DFT results

Within PET-MAD-S 1.6 (machine-learned potential), VKBr6 in F-43m is found to have a C11 of 8.44 GPa, a C12 of 14.83 GPa, a C44 of -0.66 GPa and a maximum phonon frequency at Γ (simulation cell) of 213.7 cm⁻¹.

Within MACE-MPA-0 (machine-learned potential), Zn8Cd in I4/mmm is found to have a C11 of 62.51 GPa, a C12 of 73.47 GPa, a C13 of 45.66 GPa, a C33 of 89.65 GPa and a C44 of -3.67 GPa.